Computed values

Sc4AlN3 (space group P63/mmc), neutral Al vacancy, Al-rich by r2SCAN -> E<sub>f</sub> 2.08 eV
tetragonal Ba<sub>3</sub>SrHf<sub>4</sub>O<sub>12</sub> (space group I4/mmm, tetragonal), neutral Vac<sub>O</sub> center, in the oxygen-rich limit by r2SCAN -> E<sub>f</sub> 7.10 eV